compound, space group, functional, remark, BP–BSb mixing energy (F-43m endmembers as reference) [meV per atom]
cubic B4SbP3, "P-43m, No. 215", PBE+D3(BJ), -, 112.3
tetragonal B2SbP, "P-4m2, No. 115", GGA-PBE, doubtful: it includes the strain energy of another functional's geometry, 136.4
B4Sb3P, P-43m, PET-MAD-S 1.6+D3(BJ) (machine-learned potential), -, 93.34